Computed values

| formula | space group | theory | valence-band spin splitting [meV] | valence-band spin-splitting coefficient α [eV Å] | spin-splitting energy ΔE (CB) [meV] | coefficient α of the linear-in-k spin splitting in the conduction band [eV Å] |
|---|---|---|---|---|---|---|
| P2Te4O13 | #14 | r2SCAN+SOC | 0.00 | 0.00 | 0.00 | 0.00 |
| BaAl2GeO6 | #15 | r2SCAN+SOC | 0.00 | 0.00 | 0.00 | 0.00 |